Simulation summary

gaseous WCl5(OSiMe3)⁻, doublet, anion of: pentachloro(trimethylsiloxo)tungsten / ωB97X-D3(BJ) / max. bond angle Cl-W-O 176 deg